PBEsol+DMFT run on KFeO3 in Pm-3m, on the lattice of KOsO3 finished: largest long-lived d-shell local moment in the paramagnetic state = 3.084 μ_B, maximum short-time (τ = 0) d-shell moment = 3.341 μ_B